Calculated properties

At the r²SCAN level, oxygen vacancy (V_O) close to the interface between amorphous Al2O3 and amorphous In3GaZn2O8 (5.2 Å into the amorphous Al2O3 from interface 1) (remark: one site in one model; one charge is only metastable; the same calculation in HSE06 missed its lab check) shows a transition level above valence band of amorphous In3GaZn2O8 (+1/0) of 2.35 eV.
According to ωB97M-V//ωB97X-D3(BJ), the gas-phase ion-pair formation e⁻ + SiH3Me → SiH3⁺ + CH3⁻ + e⁻ (remark: not checked against measurements) has a thermochemical threshold energy at 0 K of 11.74 eV.
According to RPBE//r²SCAN+rVV10, the etch step CHF3(g) → CF2 (near the surface, with no covalent bond to it) + F (on 1 Hf) + H (on 1 O) (CHF3 breaking its C-F bond) on bare amorphous HfO2 (1.19 nm² cell) (remark: not checked against measurements; one patch of a glass that a learned potential made) has an adsorption energy before reaction (negative if bound) of -0.16 eV and a reaction energy (from the separated reactants to the product) of 0.10 eV.
At the transition-state theory on rev-vdW-DF2//r²SCAN+rVV10 level, the reaction benzaldehyde → C7H5O* + H* (by C-H scission) on bare W(110) surface (1.13 nm² cell, gas at 10 Pa) (remark: this method missed its lab check on sticking probabilities; a lower path may exist) shows a Arrhenius activation energy of the reaction from the adsorbed state (250 °C) of 0.49 eV, a log10 of the rate constant of the reaction from the adsorbed state in s⁻¹ (250 °C) of 8.5, a log10 of the reverse rate constant in s⁻¹ (250 °C) of 4.1 and a log10 of the reaction probability per collision (250 °C) of 0.0.
At the HSE06-D3(BJ)//r²SCAN+rVV10 level, the reaction [C3H7O]* + MoO2Cl2 → Cl* + [C3H7O]MoO2Cl at a full inhibitor layer of isopropanol (bound by iPrOH + OH* → C3H7O* + H2O; 3.6 per nm²) on amorphous Al2O3 with 7.2 OH per nm² (1.11 nm² cell) (remark: not checked against measurements; one patch of a glass that a learned potential made; the slab has a lower form) shows a reaction energy (from the separated reactants to the separated products) of 0.19 eV.
According to RPBE, the Al adatom on Al-terminated D023 Al3Zr(001) (ideal cut, lowest-energy termination) (remark: not checked against measurements; this ideal face wouldn't be stable in equilibrium) has an effective formation energy (against the bulk, stoichiometric crystal at 300 °C) of 0.09 eV.
According to r²SCAN+rVV10, a top Zr atom (originally bonded to already come out onto the surface, 6.4 Å from its site, and has 6 F) carrying 3 H (the surface has 3 F fewer) on fluorinated monoclinic ZrO2(-111) surface at a F coverage of 18.0 nm⁻² (in a rebuilt form of the surface, 1.33 nm² cell) (remark: includes a rearrangement of the surface; the surface has many rebuilt forms, and lower ones may exist; the surface is metastable, as it has a lower form) has a Bader charge of the Zr atom of 2.64 e, a total Bader charge of the ligands of -1.73 e, an outward displacement of the Zr atom of -2.89 Å, a length of the Zr atom's shortest bond to the surface of 2.01 Å and a number of the Zr atom's remaining bonds to the surface of 4.
According to HSE06+D3(BJ)//r²SCAN+rVV10, a cluster of 2 Cu atoms on the bare GaAs(110) surface (lowest form found, unreacted with the surface) (remark: the same calculation in r2SCAN+rVV10 missed its lab check) has a binding energy per atom against isolated adatoms (positive if bound) of 0.61 eV, an energy to detach one atom as an isolated adatom of 1.23 eV and a binding energy per atom against free atoms (positive if bound) of 2.73 eV.
According to r²SCAN, an In atom (bonded to 5 O; 3.87 Å from the defect) at interstitial H (charge +1; as a hydroxyl; nearest metals In at 2.6 Å, Zn at 2.7 Å, Zn at 2.7 Å, Zn at 2.7 Å and Ga at 3.3 Å) in amorphous InGaZnO4 of low density (5.24 g/cm³) (remark: such values missed their lab check, which had only other elements; a learned potential made the glass) has a quadrupole coupling C_Q of ¹¹⁵In of -235 MHz and a field-gradient asymmetry η of 0.73.
According to scalar-relativistic CCSD(T), an isolated Hf⁰–Au⁰ atom pair (lowest electronic state found, spin-unrestricted) (remark: less sure, as one determinant describes the pair poorly; unlike r2SCAN's) has a net number of unpaired spins (1.5 Å apart) of 1.
At the DFT-LDA level, zinc- and hafnium-codoped wurtzite Al0.67Sc0.33N, with 2.08% and 2.08% of cation sites occupied, respectively (stress-free, one quasi-random Al30Sc16HfZnN48 cell, single domain) (remark: not checked against measurements) shows an elastic constant C11 of 304 GPa, an elastic constant C12 of 160 GPa, an elastic constant C13 of 142 GPa, an elastic constant C33 of 179 GPa and an elastic constant C44 of 100 GPa.
At the rev-vdW-DF2//r²SCAN+rVV10 level, the reaction O-H* + HfCp2Me2 → O-Hf(C5H5)2Me* + CH4 (HfCp2Me2 = bis(cyclopentadienyl)dimethylhafnium) at a full inhibitor layer of acetic acid (bound by AcOH + OH* → C2H3O2* + H2O; 3.4 per nm²), less one molecule per cell, on non-crystalline SiO2 with 4.1 surface OH groups per square nanometer (1.45 nm² cell) (remark: not checked against measurements; one patch of a glass that a learned potential made; the slab has a lower form) shows a transition-state energy (relative to the separated reactants) of -0.02 eV, an activation barrier (from the adsorbed state) of 0.68 eV, a shift of the transition-state energy by the inhibitor (inhibited less uninhibited surface, each at its best site) of 0.70 eV, a reaction energy (from the separated reactants to the adsorbed products) of -1.89 eV and a reaction energy (from the separated reactants to the separated products) of -2.20 eV.
At the transition-state theory on r²SCAN+rVV10 level, a single Ru adatom on Cu(111) with a quarter monolayer of I (remark: not checked against measurements; the adatom is metastable, as it's lower once it enters or rearranges the surface; functionals disagree on its spin; the added element's arrangement is assumed; only a scale, as the barrier is under 3 kT) shows a rate per path of hopping in the easiest direction (400 °C) of 2.2e+11 s⁻¹.
According to collision-limit rate theory on ωB97M-V//ωB97X-D3(BJ), the ligand-exchange pathway from ScCl3 + Zn(C2H5)2 to Sc(C2H5)Cl2 + Zn(C2H5)Cl in the gas phase (remark: not checked against measurements; no saddle was found, and the real rate may be far lower) has a log10 of an upper bound on the rate constant in cm³ molecule⁻¹ s⁻¹ (100 °C, high-pressure limit) of -13.6, a log10 of an upper bound on the rate constant in cm³ molecule⁻¹ s⁻¹ (200 °C, high-pressure limit) of -12.6, a log10 of an upper bound on the rate constant in cm³ molecule⁻¹ s⁻¹ (300 °C, high-pressure limit) of -11.9 and a log10 of an upper bound on the rate constant in cm³ molecule⁻¹ s⁻¹ (400 °C, high-pressure limit) of -11.4.
At the HSE06 on r²SCAN geometries level, an In atom (with a share of the trapped electrons; neighbours O at 2.16, 2.18, 2.21 and 2.37 Å; nearest metal In at 2.92 Å; 2.87 Å from the defect) at interstitial H (charge -1; as a hydroxyl; nearest metals Ga at 2.4 Å, In at 2.8 Å, In at 2.9 Å, In at 3.1 Å and Ga at 3.1 Å) in amorphous 3:2:1 indium-gallium-zinc oxide (remark: such values missed their lab check, which had only other elements; a learned potential made the glass; metals trap two of the electrons, and in HSE06 such forms are almost never as stable as charge +1; includes a lasting rearrangement of the glass) shows a quadrupole coupling C_Q of ¹¹⁵In of 200 MHz and a field-gradient asymmetry η of 0.80.
At the B3LYP-D4/C-PCM level, the first transition state in the aqueous cleavage of the Si-O bond of Si(OH)3-OSi(OH)3 (a cluster model of SiO2) by water (helped by HF) (3 further explicit waters, etchant at 1 mol/L, associative path; at this point: Si-O forms and 2 H transfers) shows a Si-O distance (bond to the leaving group) of 1.664 Å, a magnitude of the imaginary frequency of 833 cm-1, a Si-O distance (forming bond) of 1.855 Å and an angle between the forming bond and the bond to the leaving group of 85 degrees.